CdAu2F8 (space group P4/mcc) / r2SCAN / mean Bader basin volume (Cd) 13.3 Å³ / mean Bader basin volume (Au) 17.5 Å³ / mean Bader basin volume (F) 14.1 Å³
Sc2Pt9Sb (space group P4/mmm) / r2SCAN / mean Bader basin volume (Sc) 9.1 Å³ / mean Bader basin volume (Pt) 17.7 Å³ / mean Bader basin volume (Sb) 15.1 Å³
ordered Zr0.25Ti0.75Sb (space group R3) / r2SCAN / mean Bader basin volume (Zr) 15.7 Å³ / mean Bader basin volume (Ti) 12.6 Å³ / mean Bader basin volume (Sb) 27.6 Å³
La3Ni2PtSn3 (space group P-62m) / r2SCAN / mean Bader basin volume (La) 22.3 Å³ / mean Bader basin volume (Ni) 20.1 Å³ / mean Bader basin volume (Pt) 24.2 Å³ / mean Bader basin volume (Sn) 24.6 Å³
K2PdP2S6 (space group Pnma) / r2SCAN+rVV10 / mean Bader basin volume (K) 22.2 Å³ / mean Bader basin volume (Pd) 19.7 Å³ / mean Bader basin volume (P) 10.6 Å³ / mean Bader basin volume (S) 31.2 Å³
CdC12N2H10Br2 (space group P-1) / r2SCAN+rVV10 / mean Bader basin volume (N) 13.8 Å³ / mean Bader basin volume (H) 6.0 Å³ / mean Bader basin volume (Cd) 16.3 Å³ / mean Bader basin volume (C) 10.6 Å³ / mean Bader basin volume (Br) 35.7 Å³
MgIn2 (space group Cmcm) / r2SCAN / mean Bader basin volume (Mg) 8.8 Å³ / mean Bader basin volume (In) 32.2 Å³
CoNi2Rh (space group I4/mmm) / r2SCAN / mean Bader basin volume (Co) 10.3 Å³ / mean Bader basin volume (Ni) 10.7 Å³ / mean Bader basin volume (Rh) 14.7 Å³
ScIr2Al (space group Fm-3m) / r2SCAN / mean Bader basin volume (Sc) 8.7 Å³ / mean Bader basin volume (Ir) 22.9 Å³ / mean Bader basin volume (Al) 5.2 Å³
YbZr2Ru3 (space group P4/mmm) / r2SCAN / mean Bader basin volume (Yb) 14.4 Å³ / mean Bader basin volume (Zr) 13.0 Å³ / mean Bader basin volume (Ru) 22.1 Å³
ErAuIn (space group P-62m) / r2SCAN / mean Bader basin volume (Er) 16.4 Å³ / mean Bader basin volume (Au) 27.8 Å³ / mean Bader basin volume (In) 22.3 Å³
SrLaMnTaO6 (space group Pc) / r2SCAN+U / mean Bader basin volume (Sr) 16.0 Å³ / mean Bader basin volume (La) 18.1 Å³ / mean Bader basin volume (Mn) 9.6 Å³ / mean Bader basin volume (Ta) 8.9 Å³ / mean Bader basin volume (O) 13.4 Å³
Rb2CuAmCl6 (space group C2/m) / r2SCAN+rVV10 / mean Bader basin volume (Rb) 28.6 Å³ / mean Bader basin volume (Cu) 11.5 Å³ / mean Bader basin volume (Am) 20.0 Å³ / mean Bader basin volume (Cl) 31.0 Å³
Rb3YNp2S6 (space group C2/m) / r2SCAN+rVV10 / mean Bader basin volume (Rb) 27.6 Å³ / mean Bader basin volume (Y) 14.8 Å³ / mean Bader basin volume (Np) 21.4 Å³ / mean Bader basin volume (S) 32.8 Å³
Hf2MnCo (space group Fm-3m) / r2SCAN / mean Bader basin volume (Hf) 14.1 Å³ / mean Bader basin volume (Mn) 17.0 Å³ / mean Bader basin volume (Co) 17.0 Å³
Ba2HfS4 (space group P2_1/m) / r2SCAN+rVV10 / mean Bader basin volume (Ba) 27.5 Å³ / mean Bader basin volume (Hf) 14.3 Å³ / mean Bader basin volume (S) 34.7 Å³
Mg4NiAg3 (space group P4/mmm) / r2SCAN / mean Bader basin volume (Mg) 6.1 Å³ / mean Bader basin volume (Ni) 25.1 Å³ / mean Bader basin volume (Ag) 28.7 Å³
SrAg3In (space group Imma) / r2SCAN / mean Bader basin volume (Sr) 20.7 Å³ / mean Bader basin volume (Ag) 25.1 Å³ / mean Bader basin volume (In) 25.2 Å³
Cs2RbAg3Sb2 (space group R-3m) / r2SCAN+rVV10 / mean Bader basin volume (Cs) 37.4 Å³ / mean Bader basin volume (Rb) 33.5 Å³ / mean Bader basin volume (Ag) 28.8 Å³ / mean Bader basin volume (Sb) 44.9 Å³
Ag3MnF8 (space group C222) / r2SCAN+U / mean Bader basin volume (Ag) 19.7 Å³ / mean Bader basin volume (Mn) 6.2 Å³ / mean Bader basin volume (F) 14.9 Å³
LaYSc3 (space group C2/m) / r2SCAN / mean Bader basin volume (La) 33.1 Å³ / mean Bader basin volume (Y) 23.6 Å³ / mean Bader basin volume (Sc) 29.3 Å³
Eu4PdPt3 (space group Pmm2) / r2SCAN / mean Bader basin volume (Eu) 19.9 Å³ / mean Bader basin volume (Pd) 27.2 Å³ / mean Bader basin volume (Pt) 29.3 Å³
TlCr2OsO8 (space group Cmmm) / r2SCAN+U / mean Bader basin volume (Tl) 14.5 Å³ / mean Bader basin volume (Cr) 7.9 Å³ / mean Bader basin volume (Os) 9.6 Å³ / mean Bader basin volume (O) 11.6 Å³
BaCa2Ag2Sn2 (space group R-3m) / r2SCAN / mean Bader basin volume (Ba) 30.8 Å³ / mean Bader basin volume (Ca) 16.2 Å³ / mean Bader basin volume (Ag) 30.8 Å³ / mean Bader basin volume (Sn) 42.7 Å³